DFT results

cubic CoCu3Nb4Ta4Ti4 (P-43m, cubic) was studied in MACE-MPA-0 (machine-learned potential), where its speed of sound (longitudinal, polycrystalline) equals 4.668 km/s, its polycrystalline transverse sound velocity equals 2.098 km/s and its θD^el equals 278.2 K.